Simulation summary

## monoclinic Rh5Pt7 (C2/m)
r2SCAN results
N(E) within ~0.4 eV of EF: 1.535 states/eV per atom

## monoclinic Mg4La6BC (C2/m)
PBEsol results
remark: doubtful: the average over energy may be far from the value at the Fermi level itself, and can even change the other way
N(E) within ~0.4 eV of EF: 0.967 states/eV per atom